With r²SCAN+rVV10, we obtain for trigonal Cu2Ni3S4 (space group P-3m1) a volume per atom of 14.0 Å³/atom.